Computed values

* Si(100)-(2×1) passivated with one H per dimer atom (two per dimer) at an adsorbed HF coverage of 5.1 per nm², periodic surface cell, 1.18 nm² in area: r2SCAN+rVV10 (remark: a rebuilt layer, which a real surface needn't reach; from a provisional projection) mean ICOHP of the intact back bonds to Si before the modification (lifted surface Si bonded to 2 H of the added atoms) -5.06 eV, mean ICOHP of the intact back bonds to Si after the modification (lifted surface Si bonded to 2 H of the added atoms) -5.58 eV